At the DFT (PBE) level, GaIn2AlSc2N6 (C2) (remark: doubtful: it includes the strain energy of another functional's geometry) shows a ΔE_mix vs. C2/m Sc2AlIn3N6 and C2/m Sc2AlGa3N6 of 16.52 meV per atom.